DFT results

With r2SCAN+rVV10+SOC, we obtain for ordered MoReS2.5TeSe0.5 (Pm, #6) (remark: doubtful: it includes the strain energy of another functional's geometry) a mixing energy relative to Mo2Re2S5Te3 and Mo2Re2S5Se3 in the Pm structure of -6.490 meV/atom.